First-principles data

[PBEsol] Ti3HgO (Pm-3m): calculated band gap = 0.00 eV
[r2SCAN] B₂Nb₂Re (P4/mbm): calculated band gap = 0.00 eV
[r2SCAN] Hf₂Lu₂O₇ (P1̄), non-spin-polarized: calculated band gap = 4.88 eV
[GW (G0W0@r2SCAN)] AgLuSe₂ (P3̄m1), start: r²SCAN: calculated band gap = 2.20 eV
[HSE06] F₄MoNa (C2/c): calculated band gap = 4.43 eV
[r2SCAN] Al₃FeRh₄ (Im3̄m): calculated band gap = 0.00 eV
[r2SCAN] CrIr₃ (P6₃/mmc), non-spin-polarized: calculated band gap = 0.00 eV
[HSE06] Cs3LuO3 (C2/m): calculated band gap = 3.79 eV